At the r²SCAN+U+rVV10 shifted to the HSE06 gap level, trigonal NaBiVCl6 in P-31c shows a direct-transition absorption onset at α = 1 × 10⁴ cm⁻¹ of 3.33 eV, a computed energy difference ΔE (absorption onset minus band gap) of 0.24 eV, a direct-transition absorption onset at α = 10 × 10⁴ cm⁻¹ of 3.85 eV, a 589 nm absorption coefficient due to k-conserving transitions of 0.00 per μm and a theoretical maximum power conversion efficiency of a 0.5 μm thick solar cell from direct absorption of 1.9 %.

According to DFT (r2SCAN), Zr6CuIn2 in P-62m has a volume per atom of 22 Å³ per atom.

According to DFT (r2SCAN), MoCrNiRh in Pmmm has an optical absorption per unit volume of a small spherical particle in water between 400 and 700 nm of 7.1 μm²/μm³ and an optical absorption per unit volume of a small spherical particle in water between 700 and 1350 nm of 2.8 μm²/μm³.

At the r²SCAN shifted to the HSE06 gap level, monoclinic NaHfO(PO4) in C2/c shows a long-wavelength index of refraction of 1.71, an electronic contribution to the dielectric constant of 2.94, a n(589 nm) of 1.73, a static electronic birefringence of 0.120, a 589 nm birefringence of 0.129 and an Abbe value of 55.

According to DFT (r2SCAN), cubic Mn2Rh6B in Fm-3m has a V_zz at the B nucleus of 0.05 ×10²¹ V/m², a (V_xx − V_yy)/V_zz at the B site of 0.00, an absolute value of the nuclear quadrupole coupling constant of boron of 0.046 MHz and a maximum boron nuclear quadrupole resonance (NQR) frequency of 0.023 MHz.

According to r²SCAN+rVV10, rhombohedral Pb3Bi2Se6 in R-3m has a m_h* (ab plane) of 0.34 m0 and a hole effective mass along the c axis of 0.65 m0.

According to r²SCAN+U, triclinic FrNp3O9 in P-1 has a mean Bader charge on francium atoms of 0.93 e, a mean Bader charge on neptunium atoms of 2.86 e and a mean Bader charge on oxygen atoms of -1.06 e.

At the r²SCAN+SOC level, monoclinic RbK2AcF6 in C2/m shows a r2SCAN E_g w/ SOC of 5.98 eV.

According to r²SCAN+rVV10 shifted to the HSE06 gap, orthorhombic Rb2ZnSe2 in Ibam has a n_a(589 nm) of 2.11, an index of refraction for b-polarized light (589 nm) of 2.12 and a refractive index n_c at 589 nm of 2.20.

At the DFT (r2SCAN) level, Eu4CmS5 in I4/mmm shows an E_f of -2.4 eV per atom.

At the DFT (r2SCAN) level, rhombohedral Ag3Zr3S8 in R-3m shows a width of the hyperbolic region of 0.00 eV and an average imaginary part of the interband relative permittivity (800–2500 nm) of 3.4.

At the DFT (r2SCAN) level, rhombohedral Au6In in R-3 shows an optical absorption per unit volume of a small spherical particle in water between 400 and 700 nm of 28 μm²/μm³ and an optical absorption per unit volume of a small spherical particle in water between 700 and 1350 nm of 1.5 μm²/μm³.

At the DFT (r2SCAN) level, monoclinic Mn2AgAu8 in C2/m shows a manganese 3d density of states at the Fermi energy per eV per manganese atom of 0.31, a silver 4d density of states at the Fermi energy per eV per silver atom of 0.052 and a gold 5d density of states at the Fermi energy per eV per gold atom of 0.076.

At the r²SCAN+rVV10 level, C22H20Br2N4O6S2 in P-1 shows an absolute value of the nuclear quadrupole coupling constant of bromine of 570 MHz and a maximum bromine nuclear quadrupole resonance (NQR) frequency of 286 MHz.

According to DFT (r2SCAN), tetragonal CrNiIr6 in P4/mmm has an optical absorption per unit volume of a small spherical particle in water between 400 and 700 nm of 7.4 μm²/μm³ and an optical absorption per unit volume of a small spherical particle in water between 700 and 1350 nm of 2.6 μm²/μm³.

According to DFT (r2SCAN), Sr8PdGe2 in C2/m has a reflectivity at 450 nm of 44 %, a reflectivity at 550 nm of 40 %, a reflectivity at 633 nm of 43 % and a reflectivity at 650 nm of 44 %.

At the DFT (r2SCAN) level, La3Pd8Au in R3m shows a La 5d PDOS per atom integrated over occupied states of 2.1, a DOS-weighted average of E − E_F over occupied La 5d states of -2.95 eV, a La 4f PDOS per atom integrated over occupied states of 0.2, a DOS-weighted average of E − E_F over occupied La 4f states of -2.46 eV, a Pd 4d PDOS per atom integrated over occupied states of 9.3 and a DOS-weighted average of E − E_F over occupied Pd 4d states of -2.92 eV.

At the DFT (r2SCAN) level, monoclinic Co2Ni5Pt2 in C2/m shows a worst-axis ρ_0λ of 10.3 ×10⁻¹⁶ Ω m² and a transport spin polarization of 50 %.

According to DFT (r2SCAN), monoclinic V3C2 in P21/m has a g(E_F) of 0.66 per eV per atom.

At the r²SCAN+rVV10 level, cubic La6Sn2ON in Fm-3m shows a reflectivity at 450 nm of 42 %, a reflectivity at 550 nm of 48 %, a reflectivity at 633 nm of 46 % and a reflectivity at 650 nm of 46 %.

According to r²SCAN+rVV10, tetragonal Y2CuSb4 in P-4m2 has an yttrium 4d density of states at the Fermi energy per eV per yttrium atom of 0.26, a copper 3d density of states at the Fermi energy per eV per copper atom of 0.11, an antimony 5s density of states at the Fermi energy per eV per antimony atom of 0.026 and an antimony 5p density of states at the Fermi energy per eV per antimony atom of 0.34.

According to DFT (r2SCAN), hexagonal SrPdAs in P63/mmc has a width of the hyperbolic region of 0.61 eV and an average imaginary part of the interband relative permittivity (800–2500 nm) of 8.3.

According to DFT (r2SCAN), cubic CuCr4GeS8 in F-43m has an ε_2^inter(0.5 eV) of 0.41, an ε_2^inter(0.75 eV) of 1.9, an ε_2^inter(1 eV) of 3.1, an ε_2^inter(1.25 eV) of 5.5, an ε_2^inter(1.5 eV) of 9.5 and an ε_2^inter(2 eV) of 6.4.

According to r²SCAN+rVV10, monoclinic CsRbSiSe2S in C2/m has an E_f of -1.2 eV per atom.